- monoclinic HfO₂, substitutional Si on the Hf site complexed with substitutional Y on the Hf site, charge state -1: DFT (r2SCAN) (remark: such values missed their lab check, which had only other elements) initial-state Hf 4f binding-energy shift from the perfect crystal (one atom 2.5 Å from the defect's centre) -0.09 eV, initial-state Hf 4f binding-energy shift from the perfect crystal (one atom 4.6 Å from the defect's centre) -0.43 eV, initial-state Hf 4f binding-energy shift from the perfect crystal (one atom 4.7 Å from the defect's centre) -0.01 eV